[r2SCAN meta-GGA] PuIr3B2 in P6/mmm, +2.4% biaxial strain in the (0001) plane: net moment = 0.9 μB per atom
[AM05] TaWCo3Cu in R3m (remark: doubtful: the result may owe much to the strain of another method's geometry): net moment = 0.3 μB per atom
[LAK] CrS in P63/mmc (remark: not the ground state): net moment = 2.0 μB per atom
[r2SCAN meta-GGA] SmFe2C2 in I4/mmm (remark: doubtful): net moment = 0.9 μB per atom
[WC] Ca3Fe2O5Br2 in I4/mmm, on the lattice of Ca3Fe2O5Cl2: net moment = 0.6 μB per atom
[PBEsol+SOC] Fe6ZrGe4 in R-3m, spins parallel: net moment = 0.9 μB per atom
[HSE12] LiFeO3 in R-3: net moment = 0.0 μB per atom
[DFT-LDA] USbBi in P4/nmm, +3.6% biaxial strain in the (001) plane, other dimensions held: net moment = 0.0 μB per atom
[DFT (PBEsol)] Sc2CrMnCSi2 in Cm, Cm order with 100% unlike pairs: net moment = 0.1 μB per atom
[GAM] Fe2Pd3Ni3 in Pmmm: net moment = 1.2 μB per atom
[HSE12s] UPdAs2 in P4/nmm: net moment = 0.4 μB per atom
[rev-vdW-DF2] V2Nb2S5Se3 in Pm: net moment = 0.1 μB per atom
[HSE06+D3(BJ)] C14H16Cu2N8S4 in P-1, at 2 GPa (remark: doubtful: the cell isn't fully relaxed): net moment = 0.0 μB per atom
[DFT (PBEsol)] Sr2IrBiO6 in P-1 (remark: not the ground state): net moment = 0.1 μB per atom
[r2SCAN meta-GGA] TaMnIr2 in Pmmm, +1.5% biaxial strain in the (001) plane (remark: not the ground state): net moment = 0.1 μB per atom
[DFT (PBEsol)] MgY2Ni9 in R3m: net moment = 0.1 μB per atom
[rMS-RPBEl] DyPtSb in I-4m2, +2% uniaxial strain along [001]: net moment = 0.0 μB per atom
[HSE06 hybrid DFT] TaCo4Au in F-43m (remark: doubtful): net moment = 1.2 μB per atom
[DFT (PBEsol)] TiCo in Pm-3m, -2% biaxial strain in the (110) plane: net moment = 0.3 μB per atom
[DFT (PBEsol)] VNbO4 in I-4m2: net moment = 0.3 μB per atom
[HSE06 hybrid DFT] BaRuF6 in R-3m: net moment = 0.2 μB per atom
[DFT (PBEsol)] LaMoAl4 in Pmma, on the lattice of LaFeAl4: net moment = 0.1 μB per atom
[AM05] Co3PtCu2 in Amm2: net moment = 0.9 μB per atom
[DFT-LDA] Cs2FeF6 in P-3m1, spins alternating (10-11) planes: net moment = 0.0 μB per atom